GGA-PBEsol gives AlScO₃ (R3m, rhombohedral) (ε_[112̄0] = +1%, uniaxial) a unit-cell edge length a of 3.206 Å, a lattice constant c of 17.41 Å, a crystallographic density Dx of 3.831 g cm⁻³, an average nearest-neighbour interatomic distance of 1.910 Å, a d_min(Al–first shell) of 1.856 Å and a longest Al bond length in the first coordination shell of 1.899 Å. As measured, unstrained AlScO3 (perovskite, Pnma) has a density of 4.28 g/cm³.

PBE0@PBE gives Ge3Si3N8 (R3) (-2.4% biaxial strain in the (10-10) plane) a calculated energy gap of 5.50 eV.

GGA-PBEsol predicts that Ti₄Si₃Ge (Pmmm, orthorhombic) has a unit-cell edge length a of 3.629 Å, a b-axis lattice constant of 4.213 Å, a lattice constant c of 15.17 Å, a crystallographic density Dx of 4.987 g cm⁻³, an average nearest-neighbour interatomic distance of 2.617 Å and a d_min(Si–first shell) of 2.599 Å.

PW91 gives a 2D form of GaSBr (in the unit cell of CrSBr) a harmonic average of the effective mass of holes over crystal directions of 0.427 m0.

GGA-PBEsol predicts that Cu3Ge (P-6m2) has a unit-cell edge length a of 2.687 Å, a lattice constant c of 8.166 Å, a crystallographic density Dx of 8.560 g cm⁻³ and an average nearest-neighbour interatomic distance of 2.540 Å.

HSE06@PBE predicts that GeSiO₄ (C222₁, orthorhombic) (ε_[001] = +2%, uniaxial) has a calculated direct band gap of 6.102 eV.

PET-MAD-S 1.6 (machine-learned potential) predicts that Mo₂HfN₃ (P6̄m2, hexagonal) (+2.4% biaxial strain in (0001), no Poisson relaxation) has a strain energy per atom of 21.77 meV/atom and an average in-plane stress (σxx + σyy)/2 (tensile > 0) of 13.07 GPa.

HSE06@PBE predicts that Sn₃Pb₂BaO₉ (P4/mmm, tetragonal) ((001) plane strained biaxially by +3%) has a calculated direct band gap of 2.097 eV.

GGA-PBE predicts that LiRbF₂ (C2/c, monoclinic) (ε = +2% along [100], all other strain components zero) has an electron effective mass m* of 0.54 m0.

SevenNet-l3i5 (machine-learned potential) predicts that MoSe₂ (Pa3̄, cubic) (pressurized to 3 GPa) has a cell volume per atom of 19.7 Å³/atom.

GGA-PBEsol gives NiCoMo₂Si₂ (R3̄m, rhombohedral) ((0001) plane strained biaxially by +1%) a cell volume per atom of 14.3 Å³/atom.

GGA-PBE predicts that Ti₃HfN₄ (C2/m, monoclinic) ((100) plane strained biaxially by -1.2%) has a calculated energy gap of 0.00 eV.